{"formula": "adsorbate-free W(110)", "case": "surface W atom (bonded to 10 W, and to C of the adsorbate; level with the adsorbate-free surface's top heavy atom) beside the adsorbed product of the step SiMe3* → SiMe2* + Me* (earlier: SiMe3(NMe2) dissociates at its bond to NMe2), coverage 0.88 per nm²", "xc": "RPBE ΔSCF on r2SCAN+rVV10 geometries", "remark": "its lab check passed, but had no case like this; the product may have lower forms", "binding energy Eb of the tungsten 4f7/2 level with respect to the Fermi energy after calibration to one experimental line [eV]": 31.19, "W 4f7/2 BE shift from the substrate signal [eV]": -0.20}
{"formula": "HfO2 (amorphous) between the (110) faces of two tungsten electrodes", "case": "W atom (bonded to 14 W at 2.71 to 3.20 Å; 4.4 Å into the electrode from the electrode's outer plane) in a stack", "xc": "PBEsol ΔSCF on r2SCAN geometries", "remark": "atoms' shifts narrowly missed their lab check; one small model of the interface; the stack has a lower, rebuilt form", "binding energy of the tungsten 4f7/2 core level from the Fermi energy, calibrated using one experimental line [eV]": 31.12, "EB(W 4f) − mean EB(W 4f, electrode interior) [eV]": -0.01, "initial-state contribution to the W 4f core-level shift relative to the mean line inside the electrode [eV]": -0.01, "final-state term of ΔEB(W 4f) relative to the mean EB in the electrode interior [eV]": 0.00}